DFT results

Experiment gives MgSiO3 (enstatite, Pbca) a band gap of 8.8 eV (300 K, normal-incidence specular reflectance).
Q: What does HSE06@PBE give for MgSiO3 (Cm)?
A: The calculated bandgap energy is 3.4 eV.